Computed values

Q: What does r2SCAN give for Hf2MoN3 in P-3m1 (+1.2% biaxial strain in the (0001) plane)?
A: The density of states within about 0.2 eV of the Fermi energy is 0.451 states/eV per atom and the average in-plane stress (σxx + σyy)/2 (tensile > 0) is 2.869 GPa.

Q: What does PET-OMat-S (machine-learned potential) give for monoclinic TiRuNi2Si8 in P2/m, no. 10?
A: The bulk modulus K is 137 GPa.

Task: estimate the PBE0@PBE result for alpha-Sr3P2O8 (-0.8% biaxial strain in the (0001) plane).
Answer: calculated band gap 8.65 eV

Task: estimate the Stillinger-Weber (force field) result for trigonal CdZn2SSe2 in P3m1, no. 156 (at 0.5 GPa).
Answer: volume per atom 23.3 Å³ per atom

Task: estimate the PBEsol result for monoclinic Pt2Co2GeSi3 in Pm, no. 6.
Answer: formation enthalpy -0.65 eV per atom

Task: estimate the PET-MAD-S 1.6 (machine-learned potential) result for monoclinic WTiSi4 in C2/m, no. 12.
Answer: volume per atom 13.6 Å³ per atom

Q: What does PBE+D3 give for trigonal Li2SnN2 in P-3m1, no. 164 (+1% uniaxial strain along [0001])?
A: The strain energy Es is 0.560 meV per atom and the uniaxial stress σ (positive in tension) is 1.696 GPa.

Task: estimate the PW91 result for CoPdPt in P3m1.
Answer: magnetic moment per atom 0.87 μB per atom